Computed values

| compound | symmetry | system | theory | remark | calculated energy band gap [eV] | measured |
|---|---|---|---|---|---|---|
| RbLa(O2)2 | I-42d | - | HSE06 hybrid DFT | - | 5.32 | - |
| YMn2CP | Cmcm | - | r2SCAN meta-GGA | - | 0.00 | - |
| NiGeTeO6 | R3 | - | HSE06 hybrid DFT | - | 2.28 | - |
| Ra3Pr4O9 | R3 | - | r2SCAN meta-GGA | 4f levels left out | 3.15 | - |
| CaMgZnAs2 | P3m1 | start: r²SCAN | GW (G0W0@r2SCAN) | - | 1.76 | - |
| IrSbSe | Pca21 | - | HSE06 hybrid DFT | - | 1.55 | - |
| Ra2BiInO5 | Cc | - | HSE06 hybrid DFT | - | 1.55 | - |
| BiNbSe2Br5 | F222 | - | r2SCAN+D4 | - | 1.73 | - |
| UPdSb | P6_3mc | - | r2SCAN meta-GGA | - | 0.00 | UPdSb (CaIn2 type, P63/mmc): band gap 0 eV (a metal, no gap) |
| LaRhB | P63/mmc | - | GGA-PBE | - | 0.00 | - |
| TbLuS3 | Cmcm | - | r2SCAN meta-GGA | 4f levels left out | 1.06 | - |
| AgScP2Se6 | P-31c | - | HSE06 hybrid DFT | - | 2.43 | - |
| GeSi2O6 | C2 | - | GW (G0W0@r2SCAN) | - | 8.54 | - |
| CsCd4Sb3 | Cmcm | - | HSE06 hybrid DFT | - | 0.09 | - |
| TaON | I41md | - | HSE06 hybrid DFT | - | 2.63 | TaON (P21/c): band gap 2.5 eV (approximate value) |
| vanadium(III) oxybromide | Pmmn | - | HSE06 hybrid DFT | - | 2.80 | - |